SrNb2O4 (space group Pbcm) by r2SCAN + SOC -> undoped a-axis Seebeck coefficient at 600 K 321 uV/K, thermoelectric power of the undoped crystal parallel to the c axis at 600 K 185 uV/K
Ca3Ge2P4 (space group P21/c) by HSE06 + SOC -> Seebeck coefficient α (undoped, direction of maximum σ, T = 600 K) -440 uV/K, intrinsic Seebeck coefficient along the second most conductive axis at 600 K -335 uV/K, intrinsic Seebeck coefficient along the least conductive principal axis at 600 K 577 uV/K
SnCuSbSe3 (space group P21/m) by HSE06 + SOC -> undoped Seebeck coefficient at 300 K -112 uV/K, undoped Seebeck coefficient at 600 K -23 uV/K, undoped Seebeck coefficient at 900 K -9 uV/K
Ba3Si2As4 (space group C2/c) by r2SCAN + SOC (remark: The undoped crystal's own electrons and holes change the coefficient by 10 μV/K or more up to 10¹⁹ per cm³ at 900 K, and the second set's often at heavier doping and lower temperature too. Those values hang on the gap, and on giving electrons and holes the same relaxation time. r2SCAN usually makes a gap too narrow. HSE06 gives these bands a gap of 1.32 eV) -> intrinsic Seebeck coefficient along the least conductive principal axis at 600 K 47 uV/K, intrinsic Seebeck coefficient along the least conductive principal axis at 900 K -95 uV/K
Ba2GeAs2 (space group P21/c) by r2SCAN + SOC (remark: The undoped crystal's own electrons and holes change the coefficient by 10 μV/K or more up to 10¹⁸ per cm³ at 600 K and up to 10¹⁹ at 900 K, and the second set's often at heavier doping and lower temperature too. Those values, of which some even have their sign reversed, hang on the gap, and on giving electrons and holes the same relaxation time. r2SCAN usually makes a gap too narrow. HSE06 gives these bands a gap of 0.91 eV) -> undoped Seebeck coefficient at 300 K -302 uV/K
AuCoS2 (space group P63/mmc) by r2SCAN + SOC (remark: The undoped crystal's own electrons and holes change the coefficient by 10 μV/K or more up to 10¹⁹ per cm³ at 600 K and up to 10²⁰ at 900 K, and the second set's often at heavier doping and lower temperature too. Those values, of which some even have their sign reversed, hang on the gap, and on giving electrons and holes the same relaxation time. r2SCAN usually makes a gap too narrow. HSE06 gives these bands a gap of 1.17 eV) -> thermoelectric power of the undoped crystal parallel to the c axis at 600 K -108 uV/K, thermoelectric power of the undoped crystal parallel to the c axis at 900 K -116 uV/K
PtN2S2 (space group C2/m) by r2SCAN + SOC -> Seebeck coefficient α (undoped, direction of maximum σ, T = 900 K) -652 uV/K, intrinsic Seebeck coefficient along the second most conductive axis at 900 K -617 uV/K, intrinsic Seebeck coefficient along the least conductive principal axis at 900 K -781 uV/K
Ba2TlSbO6 (space group Fm-3m) by HSE06 + SOC -> undoped Seebeck coefficient at 600 K -654 uV/K, undoped Seebeck coefficient at 900 K -434 uV/K